{"formula": "aqueous conversion of [Ce(HO2)2(H2O)5]²⁺ (distorted tricapped trigonal prismatic, singlet, ligand bound by 2 O and 2 OH, protonated at coordinated O ×2) to [Ce(HO2)2(H2O)4]²⁺ (dodecahedral, singlet, ligand bound by 2 O and 2 OH, protonated at coordinated O ×2)", "case": "balanced by liquid water; ligand, in any protonation state: peroxide", "xc": "LC-ωPBE-D3(BJ)/SMD//B3LYP-D4 with no outer waters", "remark": "not checked against measurements", "standard-state Gibbs free energy change (25 °C) [kJ mol⁻¹]": -5.8}
{"formula": "the aqueous conversion of [Co(H3SiO4)(OH)(H2O)4] (octahedral, quartet, ligand bound by 1 O, protonated at O ×3) to [Co(H3SiO4)(OH)(H2O)2] (tetrahedral, quartet, ligand bound by 1 O, protonated at O ×3)", "case": "balanced by liquid water; ligand, in any protonation state: silicate", "xc": "PBE0-D3(BJ)/SMD//B3LYP-D4 with no outer waters", "remark": "not checked against measurements", "standard-state Gibbs free energy change (25 °C) [kJ mol⁻¹]": -6.0}
{"formula": "the aqueous conversion of [WO2(C6H5O3)(OH)(H2O)] (distorted octahedral, singlet, ligand bound by 1 carbonyl O and 1 phenolic O) to [WO2(C6H5O3)(OH)] (trigonal bipyramidal, singlet, ligand bound by 1 carbonyl O and 1 phenolic O)", "case": "balanced by liquid water; ligand, in any protonation state: maltolate", "xc": "PBE0-D3(BJ)/SMD//B3LYP-D4 with no outer waters", "remark": "not checked against measurements", "standard-state Gibbs free energy change (25 °C) [kJ mol⁻¹]": 5.4}
{"formula": "aqueous conversion of [In(C2H7O7P2)(H2O)4]²⁺ (octahedral, singlet, ligand bound by 2 phosphoryl O, protonated at alcohol O and phosphoryl O ×3) to [In(C2H7O7P2)(H2O)6]²⁺ (pentagonal bipyramidal, singlet, ligand bound by 1 phosphoryl O, protonated at alcohol O and phosphoryl O ×3)", "case": "balanced by liquid water; ligand, in any protonation state: 1-hydroxyethane-1,1-diphosphonate", "xc": "r2SCAN-D4/SMD//B3LYP-D4 with no outer waters", "remark": "not checked against measurements", "standard-state Gibbs free energy change (25 °C) [kJ mol⁻¹]": 25.3}
{"formula": "the aqueous conversion of [Ru(C4H3O6)(H2O)3] (octahedral, doublet, ligand bound by 1 alcohol O and 2 carboxyl O, protonated at alcohol O) to [Ru(C4H4O6)(OH)(H2O)3] (octahedral, doublet, ligand bound by 1 alcohol O and 1 carboxyl O, protonated at alcohol O and carboxyl O)", "case": "balanced by liquid water; ligand, in any protonation state: L-tartrate", "xc": "r2SCAN-D4/SMD//B3LYP-D4 with no outer waters", "remark": "not checked against measurements", "standard-state Gibbs free energy change (25 °C) [kJ mol⁻¹]": 23.8}
{"formula": "aqueous conversion of [Mn(NH3)4(H2O)2]²⁺ (octahedral, sextet) to [Mn(NH3)4]²⁺ (tetrahedral, sextet)", "case": "mass-balanced with liquid-phase water", "xc": "PBE0-D3(BJ)/SMD//B3LYP-D4 with no outer waters", "remark": "not checked against measurements", "standard-state Gibbs free energy change (25 °C) [kJ mol⁻¹]": 6.4}
{"formula": "aqueous conversion of [CoCl2(H2O)4] (octahedral, quartet) to [CoCl2(H2O)2] (tetrahedral, quartet)", "case": "mass-balanced with liquid-phase water", "xc": "r2SCAN-D4/SMD//B3LYP-D4 with no outer waters", "remark": "not checked against measurements", "standard-state Gibbs free energy change (25 °C) [kJ mol⁻¹]": -1.1}
{"formula": "aqueous conversion of [Ce(C2H5O7P2)(OH)(H2O)5]⁻ (square antiprismatic, doublet, ligand bound by 2 phosphoryl O, protonated at alcohol O and phosphoryl O) to [Ce(C2H5O7P2)(OH)(H2O)3]⁻ (octahedral, doublet, ligand bound by 2 phosphoryl O, protonated at alcohol O and phosphoryl O)", "case": "balanced by liquid water; ligand, in any protonation state: 1-hydroxyethane-1,1-diphosphonate", "xc": "ωB97M-V/SMD//B3LYP-D4 with no outer waters", "remark": "not checked against measurements", "standard-state Gibbs free energy change (25 °C) [kJ mol⁻¹]": -13.3}
{"formula": "aqueous conversion of [Fe(C2H3O3)(H2O)4]²⁺ (octahedral, sextet, ligand bound by 1 alcohol O and 1 carboxyl O, protonated at carboxyl O) to [Fe(C2H3O3)(H2O)5]²⁺ (octahedral, sextet, ligand bound by 1 alcohol O, protonated at carboxyl O)", "case": "balanced by liquid water; ligand, in any protonation state: glycolate", "xc": "ωB97M-V/SMD//B3LYP-D4 with no outer waters", "remark": "not checked against measurements", "standard-state Gibbs free energy change (25 °C) [kJ mol⁻¹]": 11.5}
{"formula": "aqueous conversion of [Al(C3H5O3)(H2O)4]²⁺ (octahedral, singlet, ligand bound by 1 alcohol OH and 1 carboxyl O, protonated at coordinated alcohol O) to [Al(C3H5O3)(H2O)5]²⁺ (octahedral, singlet, ligand bound by 1 carboxyl O, protonated at alcohol O)", "case": "balanced by liquid water; ligand, in any protonation state: L-lactate", "xc": "PBE0-D3(BJ)/SMD//B3LYP-D4 with no outer waters", "remark": "not checked against measurements", "standard-state Gibbs free energy change (25 °C) [kJ mol⁻¹]": 20.0}
{"formula": "aqueous conversion of [Ba(C5H7O2)(H2O)7]⁺ (distorted tricapped trigonal prismatic, singlet, ligand bound by 2 carbonyl O) to [Ba(C5H7O2)(H2O)6]⁺ (dodecahedral, singlet, ligand bound by 2 carbonyl O)", "case": "balanced by liquid water; ligand, in any protonation state: acetylacetonate", "xc": "LC-ωPBE-D3(BJ)/SMD//B3LYP-D4 with no outer waters", "remark": "not checked against measurements", "standard-state Gibbs free energy change (25 °C) [kJ mol⁻¹]": -3.2}
{"formula": "aqueous conversion of C3H3O4⁻ (singlet, closed by a hydrogen bond from an acidic OH to another of its oxygens, protonated at carboxyl O) to C3H3O4⁻ (singlet, protonated at carboxyl O)", "case": "ligand, in any protonation state: malonate", "xc": "r2SCAN-D4/SMD//B3LYP-D4 with no outer waters", "remark": "not checked against measurements", "standard-state Gibbs free energy change (25 °C) [kJ mol⁻¹]": 29.2}
{"formula": "aqueous conversion of [BaCl(OH)(H2O)7] (distorted tricapped trigonal prismatic, singlet) to [BaCl(OH)(H2O)3] (trigonal bipyramidal, singlet)", "case": "mass-balanced with liquid-phase water", "xc": "ωB97M-V/SMD//B3LYP-D4 with no outer waters", "remark": "not checked against measurements", "standard-state Gibbs free energy change (25 °C) [kJ mol⁻¹]": 1.7}
{"formula": "aqueous conversion of [La(OH)4(H2O)]⁻ (distorted trigonal bipyramidal, singlet) to [La(OH)4]⁻ (tetrahedral, singlet)", "case": "mass-balanced with liquid-phase water", "xc": "r2SCAN-D4/SMD//B3LYP-D4 with no outer waters", "remark": "not checked against measurements", "standard-state Gibbs free energy change (25 °C) [kJ mol⁻¹]": 1.3}
{"formula": "aqueous conversion of [Si(C2H3NO2)(OH)3]⁻ (trigonal bipyramidal, singlet, ligand bound by 1 O on N and 1 carbonyl O) to [Si(C2H4NO2)(OH)4]⁻ (trigonal bipyramidal, singlet, ligand bound by 1 O on N, protonated at amide N)", "case": "balanced by liquid water; ligand, in any protonation state: acetohydroxamate", "xc": "PBE0-D3(BJ)/SMD//B3LYP-D4 with no outer waters", "remark": "not checked against measurements", "standard-state Gibbs free energy change (25 °C) [kJ mol⁻¹]": 17.0}
{"formula": "aqueous conversion of [ScF2(H2O)4]⁺ (octahedral, singlet) to [ScF2(H2O)6]⁺ (dodecahedral, singlet)", "case": "mass-balanced with liquid-phase water", "xc": "PBE0-D3(BJ)/SMD//B3LYP-D4 with no outer waters", "remark": "not checked against measurements", "standard-state Gibbs free energy change (25 °C) [kJ mol⁻¹]": 42.8}
{"formula": "the aqueous conversion of [In(C2H3O2)(H2O)5]²⁺ (octahedral, singlet, ligand bound by 1 carboxyl O) to [In(C2H3O2)(H2O)4]²⁺ (octahedral, singlet, ligand bound by 2 carboxyl O)", "case": "balanced by liquid water; ligand, in any protonation state: acetate", "xc": "LC-ωPBE-D3(BJ)/SMD//B3LYP-D4 with no outer waters", "remark": "not checked against measurements", "standard-state Gibbs free energy change (25 °C) [kJ mol⁻¹]": 9.0}
{"formula": "aqueous conversion of [Pb(C2O4)(H2O)2] (distorted seesaw, singlet, ligand bound by 2 carboxyl O) to [Pb(C2O4)(H2O)3] (square pyramidal, singlet, ligand bound by 2 carboxyl O)", "case": "balanced by liquid water; ligand, in any protonation state: oxalate", "xc": "ωB97M-V/SMD//B3LYP-D4 with no outer waters", "remark": "not checked against measurements", "standard-state Gibbs free energy change (25 °C) [kJ mol⁻¹]": 5.2}
{"formula": "formation of trigonal bipyramidal [ReO3F(H2O)] (singlet) from distorted octahedral [ReO3F(H2O)2] (singlet) in water", "case": "mass-balanced with liquid-phase water", "xc": "PBE0-D3(BJ)/SMD//B3LYP-D4 with no outer waters", "remark": "not checked against measurements", "standard-state Gibbs free energy change (25 °C) [kJ mol⁻¹]": 5.2}
{"formula": "the aqueous conversion of [Co(NO3)2(H2O)3] (distorted pentagonal bipyramidal, quartet, ligand bound by 4 O) to [Co(NO3)2(H2O)4] (octahedral, quartet, ligand bound by 2 O)", "case": "balanced by liquid water; ligand, in any protonation state: nitrate", "xc": "ωB97M-V/SMD//B3LYP-D4 with no outer waters", "remark": "not checked against measurements", "standard-state Gibbs free energy change (25 °C) [kJ mol⁻¹]": 5.7}
{"formula": "aqueous conversion of [Fe(CN)3(H2O)3] (octahedral, doublet, ligand bound by 3 C) to [Fe(CN)3(H2O)3] (octahedral, sextet, ligand bound by 3 C)", "case": "ligand, in any protonation state: cyanide", "xc": "PBE0-D3(BJ)/SMD//B3LYP-D4 with no outer waters", "remark": "not checked against measurements", "standard-state Gibbs free energy change (25 °C) [kJ mol⁻¹]": 13.4}
{"formula": "aqueous conversion of [Y(C4H4O6)(H2O)5]⁺ (dodecahedral, singlet, ligand bound by 1 alcohol OH and 2 carboxyl O, protonated at alcohol O and coordinated alcohol O) to [Y(C4H4O6)(H2O)6]⁺ (dodecahedral, singlet, ligand bound by 1 alcohol OH and 1 carboxyl O, protonated at alcohol O and coordinated alcohol O)", "case": "balanced by liquid water; ligand, in any protonation state: L-tartrate", "xc": "PBE0-D3(BJ)/SMD//B3LYP-D4 with no outer waters", "remark": "not checked against measurements", "standard-state Gibbs free energy change (25 °C) [kJ mol⁻¹]": 24.7}
{"formula": "aqueous conversion of [ZrCl(OH)4(H2O)]⁻ (distorted octahedral, singlet) to [ZrCl(OH)4]⁻ (trigonal bipyramidal, singlet)", "case": "mass-balanced with liquid-phase water", "xc": "PBE0-D3(BJ)/SMD//B3LYP-D4 with no outer waters", "remark": "not checked against measurements", "standard-state Gibbs free energy change (25 °C) [kJ mol⁻¹]": -3.7}
{"formula": "the aqueous conversion of [Bi(HO2)2(H2O2)(OH)] (distorted seesaw, singlet, ligand bound by 2 O and 1 OH, protonated at O ×3 and coordinated O) to [Bi(HO2)3(H2O)2] (square pyramidal, singlet, ligand bound by 3 O, protonated at O ×3)", "case": "balanced by liquid water; ligand, in any protonation state: peroxide", "xc": "LC-ωPBE-D3(BJ)/SMD//B3LYP-D4 with no outer waters", "remark": "not checked against measurements", "standard-state Gibbs free energy change (25 °C) [kJ mol⁻¹]": 22.7}